Simulation summary

Crystal; Case; Method; Remark; Energy change on moving the solute from a substitutional site in bulk NiSi to the most stable segregation site [eV]
Al-for-Ni substitution at the (011) twin interface in MnP-type NiSi; 1 solute atom per 0.66 nm²; DFT (r2SCAN); not checked against measurements; -0.68